Computed values

Formula	Symmetry	Case	Theory	Remark	Result	experiment
titanium dioxide	P6222	-	revTPSS	-	formation energy per atom -2.90 eV/atom	TiO2 (phase not stated): formation enthalpy -944.7 kJ/mol (from enthalpy of combustion of the metal)
LaPdMnGe2(100) surface	I-4m2	4.2-Å-thick slab	HSE06	-	theoretical bandgap energy 0.00 eV	-
Mn2Ni12AlCd	I4/mmm	-	PBEsol+DMFT	-	theoretical bandgap energy 0.00 eV	-
Ti2PdZn	F-43m	Mn substituting for Ti (next to 4 Pd and 4 Ti), 1 in 16	SOGGA	doubtful: it includes the strain energy of another functional's geometry	ΔE_sub 0.64 eV	-
W6Ag	R-3	(11-20) surface, 11.9 Å film	EAM (force field)	-	surface energy σ 3.18 J/m²	-
Ti6GaC(11-20) surface	R-3	3.9-Å-thick slab	HSE06	doubtful: it includes the strain energy of another functional's geometry	surface energy σ 2.15 J/m²	-
FeCo2Ni4	R3m	Li dopant on a Ni site (next to 3 Co and 9 Ni), dopant: Li, 25%	PBEsol+DMFT	-	maximum long-time d-shell magnetic moment in the paramagnetic phase 1.990 Bohr magnetons; maximum equal-time d-shell moment 2.460 Bohr magnetons	-
K2LaO6I	Fm-3m	-	r2SCAN0	-	theoretical largest energy gap near the Fermi level 5.474 eV; theoretical gap between the highest occupied and lowest unoccupied levels 5.474 eV	-